Compound, Space group, Theory, Elastic stiffness coefficient c33 [GPa], Elastic stiffness coefficient c44 [GPa], Voigt-Reuss-Hill Poisson ratio ν_VRH, Isotropic aggregate VP [km s⁻¹], Transverse elastic wave velocity in the polycrystal [km s⁻¹], θD from elastic constants [K]
YScS, P4/nmm, PBEsol, 163.8, 63.69, 0.227, 5.872, 3.490, 429.2